First-principles data

DFT (LDA) gives a neutral S vacancy (6-fold site) in Pb4S3Te [Cm] (32-atom cell, from the pure elements) (remark: doubtful: it includes the strain energy of another functional's geometry) an energy of formation of 2.40 eV.
MS-B86bl gives a (0001) slab of trimanganese dinitride (Mn3N2) [R-3c] (9.1 Å thick layer) a work function Φ of 4.88 eV.
DFT-PBEsol gives the (001) surface of Ir2NiO6 [P42/mnm] (18.5 Å film) a computed band-gap energy of 0.00 eV.
DFT (r2SCAN) gives Ga9La3Mg2 [C2/m] an electronic DOS in a window of about ±0.4 eV centered on the Fermi energy of 0.340 states/eV per atom.
HSE12s gives a KScSe2(11-20) slab [R3m] (5.9 Å thick layer) a computed direct gap E_g,dir of 2.383 eV.
optPBE-vdW predicts that I substituting for Te in Hf5Te4 [I4/m] (1 in 12) has an electronic DOS in a window of about ±0.4 eV centered on the Fermi energy of 0.573 states/eV per atom.
hybrid DFT (HSE06) predicts that the neutral O interstitial (O_i) in Cu5Pd3 [Cmmm] (32-atom supercell) has an electronic DOS in a window of about ±0.4 eV centered on the Fermi energy of 0.226 states/eV per atom.
DFT-PBEsol predicts that KNb3O9Rb2 [P3m1] has a bulk elastic modulus of 113 GPa.